Simulation summary

r²SCAN predicts that t-Te has a direction-averaged hole mass mh (harmonic mean) of 0.273 m_e. Experiment gives Te (P3121) a hole mass of 0.19 m_e (density-of-states).

GGA-PBEsol gives AlZr2NbO8 (space group I-4) (-1% uniaxial strain along [001]) (remark: doubtful) a direction-averaged hole mass mh (harmonic mean) of 1.713 m_e.

GGA-PBEsol gives SrTiO3 (space group P63/mmc) (+2% uniaxial strain along [1-100]) a direction-averaged hole mass mh (harmonic mean) of 1.782 m_e, a ΔE vs. the undeformed cell of 2.081 meV/atom and a σ_uniaxial (tensile > 0) of 3.497 GPa.

GGA-PBE predicts that ScInAl2N4 (space group Pm) (+3.6% uniaxial strain along [010], other dimensions held) (remark: doubtful) has a direction-averaged hole mass mh (harmonic mean) of 1.320 m_e.

GGA-PBEsol gives Li5SbO (space group F-43m) a direction-averaged hole mass mh (harmonic mean) of 0.261 m_e.

GGA-PBEsol predicts that trigonal MgZn3O4 (space group P3m1, No. 156) ((11-20) biaxial strain, ε∥ = +1%, ε⊥ = 0) has a direction-averaged hole mass mh (harmonic mean) of 0.605 m_e, a ΔE vs. the undeformed cell of 1.962 meV/atom and an avg. in-plane stress (+ = tension) of 2.917 GPa.

GGA-PBE gives wolframite-type ScTaO4 (space group P2/c, No. 13) (remark: doubtful) a direction-averaged hole mass mh (harmonic mean) of 3.175 m_e.

GGA-PBE gives tetragonal SnGe5N8 (space group I-4, No. 82) (remark: doubtful) a direction-averaged hole mass mh (harmonic mean) of 1.609 m_e.

vdW-DF gives ZrTi3O8 (space group Cmmm) (-1.6% biaxial strain in the (010) plane) a direction-averaged hole mass mh (harmonic mean) of 2.679 m_e.

r²SCAN gives monoclinic NaLiAg2In4S8 (space group C2, No. 5) ((001) biaxial strain, ε∥ = +4.5%, ε⊥ = 0) a direction-averaged hole mass mh (harmonic mean) of 0.732 m_e, a ΔE vs. the undeformed cell of 29.76 meV/atom and an avg. in-plane stress (+ = tension) of 3.897 GPa.

GGA-PBE gives orthorhombic W3TeO12 (space group Pmmm, No. 47) (remark: doubtful) a direction-averaged hole mass mh (harmonic mean) of 1.586 m_e.

GGA-PBEsol gives trigonal Cd7ZnSe8 (space group P3m1, No. 156) a direction-averaged hole mass mh (harmonic mean) of 0.168 m_e.